Simulation summary

1. Si-Si bond cleavage in SiH(OH)2-SiH3 (a cluster model of silicon) by NH2O⁻ in aqueous solution, extra explicit waters: 3, etchant: 1 M, mechanism: associative: DLPNO-CCSD(T)/CBS//B3LYP-D4 plus ωB97M-V/SMD solvation (remark: this method missed its lab check; the change with temperature is unreliable) log10(k_Eyring/s⁻¹) per bond at 80 °C with 1 mol/L etchant 7.2
2. H2C2O4-mediated scission of the W–O bond of the WO3 cluster model WO2(OH)-OWO2OH in water, 3 additional explicit H₂O, etchant at 1 mol L⁻¹, path starting with binding of the new group at the metal center: LC-ωPBE-D3(BJ)/SMD//B3LYP-D4 (remark: this method missed its lab check; the change with temperature is unreliable; the metal has fewer neighbors than in many solids, so may react far more easily than its film; the metal may hold too few waters; ωB97M-V's barriers on metals are below measured ones; forms with a further bridge, which can be much lower, were left out) log10(k_Eyring/s⁻¹) per bond at 80 °C with 1 mol/L etchant 7.0
3. Zr–N bond-breaking step in wet etching of surface-oxidized zirconium nitride by aqueous H2O2 (ZrF3-NHZr(OH)3 cluster, no O–O scission), 3 additional explicit H₂O, etchant at 1 mol L⁻¹, path starting with binding of the new group at the metal center: PBE0-D3(BJ)/SMD//B3LYP-D4 (remark: this method missed its lab check; the change with temperature is unreliable; the metal has fewer neighbors than in many solids, so may react far more easily than its film; the metal may hold too few waters; ωB97M-V's barriers on metals are below measured ones; forms with a further bridge, which can be much lower, were left out) log10(k_Eyring/s⁻¹) per bond at 80 °C with 1 mol/L etchant 4.1
4. HF/HCl-induced Si–O scission in Si(OSiH3)(OH)2-OH (a cluster mimicking SiO2) in aqueous medium, extra explicit H2O: 3, etchant: 1 mol/L, preassociated, mechanism: associative: r²SCAN-D4/SMD//B3LYP-D4 (remark: this method missed its lab check; the change with temperature is unreliable) log10 k (Eyring, per bond, k in s⁻¹, 80 °C, 1 M preassociated etchant) 3.5
5. splitting of the germanium model compound GeH2(GeH3)-GeH3 at the Ge-Ge bond by the HF2⁻ anion in water, direct mechanism with no adduct intermediate, 2 additional explicit waters, etchant concentration 1 mol/L: LC-ωPBE-D3(BJ)/SMD//B3LYP-D4 (remark: this method missed its lab check; the change with temperature is unreliable; a lower path may exist; ωB97M-V's barriers for Ge and SiGe are far above those from measured etch rates) log10(k_Eyring/s⁻¹) per bond at 80 °C with 1 mol/L etchant -12.5
6. aqueous cleavage of the Hf-O bond of Hf(OH)3-OY(OH)2(H2O) (a cluster model of doped or mixed HfO2) by water, hydrolytic cleavage in neat water with 3 additional explicit waters: ωB97M-V/C-PCM//B3LYP-D4 (remark: this method missed its lab check; the change with temperature is unreliable; the metal has fewer neighbors than in many solids, so may react far more easily than its film; the metal may hold too few waters; ωB97M-V's barriers on metals are below measured ones; forms with a further bridge, which can be much lower, were left out) common logarithm of the transition-state theory (TST) rate per bond per second in pure water at 80 °C 6.9, common logarithm of the transition-state theory (TST) rate per bond per second in pure water at 160 °C 8.2
7. the aqueous cleavage of the Ge-Si bond of GeH2(SiH3)-SiH3 (a cluster model of SiGe) by water, 2 further explicit waters, in pure water, direct path with no adduct: DLPNO-CCSD(T)/CBS//B3LYP-D4 plus ωB97M-V/SMD solvation (remark: this method missed its lab check; the change with temperature is unreliable; ωB97M-V's barriers for Ge and SiGe are far above those from measured etch rates) common logarithm of the transition-state theory (TST) rate per bond per second in pure water at 80 °C -22.1, common logarithm of the transition-state theory (TST) rate per bond per second in pure water at 160 °C -17.0
8. Si–N bond-breaking reaction of Si(NH2)2(OH)-NH2 (a cluster representing silicon nitride) with F⁻ and NH4⁺ in water, extra explicit H2O: 3, etchant: 1 mol/L, preassociated, mechanism: associative: PBE0-D3(BJ)/SMD//B3LYP-D4 (remark: this method missed its lab check; the change with temperature is unreliable; ωB97M-V's Si-N barriers are far below those from measured etch rates) log10 k (Eyring, per bond, k in s⁻¹, 80 °C, 1 M preassociated etchant) 6.2